First-principles data

gallium zinc oxide (amorphous, 2 Ga per 1 Zn), O atom (bonded to 2 Ga and 1 Zn; 3.44 Å from the defect) at interstitial H (charge -1; as H on metal; nearest metals Ga at 1.6 Å, Zn at 1.9 Å, Ga at 3.0 Å, Ga at 3.3 Å and Ga at 3.6 Å)
functional: HSE06 on r2SCAN geometries
remark: such values missed their lab check; a learned potential made the glass; usually not the lowest form at this charge; includes a lasting rearrangement of the glass
C_Q(¹⁷O): 5.35 MHz

hexagonal BN, beryllium-beryllium pair (BeB–BeB), at the measured lattice, charge -1, spin 1/2, about C2 symmetry, nucleus: B with 3 N at 1.41 to 1.47 Å, 2.86 Å from the atom with the most spin, mean of 2 alike
functional: PBEsol on HSE06 geometries
isotropic ¹¹B hyperfine coupling constant: -3.61 MHz
dipolar hyperfine coupling T of ¹¹B (A∥ = a_iso + 2T): 0.43 MHz
¹¹B quadrupolar coupling constant C_Q: 3.48 MHz
integrated spin magnetization in the atom's Voronoi volume: 0.005 electrons

Ge-doped BAs (F-43m, 5.7×10²⁰ cm⁻³, 1.56% of B sites substituted), non-SOC calculation, ordered array of neutral impurities, host at its undoped r2SCAN lattice constants
functional: r2SCAN
remark: not checked against measurements
M_rms·V_cell for dopant scattering of electrons (q = 0.66 Å⁻¹, states 0.01 eV from E_c): 10 eV Å³

calcium- and germanium-codoped wurtzite GaN, with 12.5% and 12.5% of cation sites occupied, respectively, 0 GPa, one Ga36Ca6Ge6N48 quasirandom supercell, spatially uniform +P to −P switching through P6_3/mmc
functional: HSE06 on r2SCAN+rVV10 geometries
remark: not checked against measurements
polarisation switching barrier: 408.9 meV per formula unit

wurtzite GaN (P63mc), As on N's site next to Fe on Ga's site, charge 0, spin 5/2, about C3v symmetry, nucleus: Ga with 4 N at 1.96 to 1.97 Å, 5.62 Å from the atom with the most spin
functional: HSE06
⁶⁹Ga quadrupolar coupling constant C_Q: 5.92 MHz
η: 0.00
integrated spin magnetization in the atom's Voronoi volume: 0.005 electrons
local s-channel spin population (PAW-sphere projection): -0.001 electrons
p-projected spin magnetization within the atom's PAW sphere: -0.001 electrons
atomic d spin population ρ_d (PAW sphere): 0.001 electrons

gaseous Os(C7H7O)(C5H5) (C7H7O has SMILES CC([O-])=C1C=CC=C1), derived from a hypothetical crystal (space group P21/c, 4 formula units per primitive cell) with the packing of the Ru analogue
functional: rev-vdW-DF2
dipole moment magnitude: 3.74 D
lowest harmonic frequency: 32 cm^-1
mean r(Os–C): 2.196 Å

reaction Ru(CH2CHCHCH2)(PhEt)* + O* → Ru(PhEt)* + CH2CHCHCH2O* on Ru(0001), PhEt: ethylbenzene
functional: harmonic transition-state theory on r2SCAN+rVV10//rev-vdW-DF2
remark: the same calculation in rev-vdW-DF2 missed its lab check on barriers; a bond is so stretched that an adsorbate may be little more than its pieces; the barrier may be far too high, as the path may not begin at the reactant's lowest pose; only an estimate, as no saddle converged
log10(k_f/s⁻¹) at 200 °C, per site at unit coverages: -9.8
log10(k_f/s⁻¹) at 300 °C, per site at unit coverages: -5.9
log10(k_f/s⁻¹) at 400 °C, per site at unit coverages: -3.2

gallium zinc oxide (amorphous, 1 Ga per 1 Zn), O atom (neighbours Ga at 1.84 Å (which has 3 O), Ga at 1.88 Å (4 O), Zn at 2.01 Å (3 O); 2.56 Å from the defect) at an O vacancy holding one H (charge 0; as H on metal; the missing O was bonded to 2 Ga and 2 Zn; nearest metals Zn at 1.8 Å, Ga at 2.1 Å, Zn at 2.6 Å, Ga at 2.8 Å and Zn at 3.1 Å)
functional: r2SCAN
remark: not checked against measurements; a learned potential made the glass; it may ionize in a larger cell; this form is never the stable one in HSE06
one-third of the trace of the ¹⁷O hyperfine tensor: -72.3 MHz
principal ¹⁷O hyperfine coupling constant of smallest magnitude: -63.5 MHz
intermediate-magnitude principal value of the ¹⁷O hyperfine tensor: -64.0 MHz
principal ¹⁷O hyperfine coupling constant of largest magnitude: -89.3 MHz

Si2H6(ads) → 2 SiH3(ads) on Rh(211) with 5.6 preadsorbed Cl atoms per nm², supercell area of 1.07 nm²
functional: r2SCAN+rVV10//rev-vdW-DF2
remark: the same calculation in rev-vdW-DF2 missed its lab check on clean surfaces' barriers; an adsorbed state may be short-lived; the path may rise further; only an estimate, as no saddle converged; the slab's lower magnetic state isn't used; the top lies below the separated reactants or products
reverse E_a relative to isolated adsorbed products: 4.81 eV

Ni at the Σ17 (410)[001] symmetric tilt grain boundary in fcc Cu, substituting for Cu 1.5 Å from the boundary plane, one solute atom per 0.79 nm²
functional: r2SCAN
remark: this method missed its lab check
E_seg relative to a substitutional site in bulk Cu (negative if bound): 0.04 eV

cubic GaSb, substitutional cadmium impurity at the gallium site (CdGa)
functional: r2SCAN+rVV10 with HSE06 band edges + a hydrogenic model with r2SCAN's band mass
remark: an unsure finite-size correction; spin-orbit coupling matters here, and is left out; this method missed its lab check
charge-state transition level (−/0) referenced to the VBM: 0.02 eV
charge-state transition level (−/0) under the CBM: 0.86 eV

Co(CH2CHCH2)(CO)3 adsorbed on Si-terminated CoSi2(111) precovered with 6.1 Co per nm², 1.49 nm² cell
functional: rev-vdW-DF2
remark: a bond is so stretched that an adsorbate may be little more than its pieces
shortest Co-Si distance (adsorbate Co, surface Si): 2.26 Å
minimum Co-Co bond length between adsorbate and surface: 2.54 Å
shortest C-Co distance (adsorbate C, surface Co): 1.75 Å
longest C-C bond length in the adsorbate: 1.47 Å
longest intra-adsorbate Co-C bond length: 2.12 Å
longest intra-adsorbate C-O bond length: 1.17 Å

Si2N2O (Cmc21), B on Si's site next to O on N's site, charge 0, C1 symmetry, local vibrational mode: the highest of 2, mainly a stretch of O-B
functional: r2SCAN
remark: its lab check passed, but had no case like this; may lie within the host's longitudinal optical band
ν_harm: 1235 cm^-1
harmonic local-mode frequency with boron-10 substituted for the defect's boron-11 atom: 1265 cm^-1

cleavage of the Si-N bond in SiF3-NHSiF3 (a Si3N4 model cluster) by aqueous F⁻, extra explicit waters: 3, etchant: 1 M, mechanism: associative
functional: PBE0-D3(BJ)/SMD//B3LYP-D4
remark: this method missed its lab check; ωB97M-V's Si-N barriers are far below those from measured etch rates
ΔG‡ at 25 °C (maximum rise in G from the reactants or any prior minimum): 52.7 kJ/mol
per-bond log10 TST rate (rate in s⁻¹) for 1 M etchant at T = 25 °C: 3.6

m-O2Zr, lanthanum-scandium pair (LaZr–ScZr), charge -1, spin 1/2, about C1 symmetry, nucleus: Zr with 7 O at 2.06 to 2.23 Å, 3.11 Å from the atom with the most spin
functional: PBEsol on HSE06 geometries
remark: this charge is never the stable one
C_Q(⁹¹Zr): -19.0 MHz
integrated spin magnetization in the atom's Voronoi volume: -0.004 electrons

the aqueous cleavage of the Si-O bond of SiF3-OSi(OH)3 (a cluster model of SiO2) by F⁻, no further explicit waters, etchant at 1 mol/L, associative path
functional: PBE0-D3(BJ)/SMD//B3LYP-D4
remark: this method missed its lab check; the change with temperature is unreliable; rough, as its top isn't a saddle; with so few waters the barrier may be far off
per-bond log10 TST rate (rate in s⁻¹) for 1 M etchant at T = 80 °C: -8.1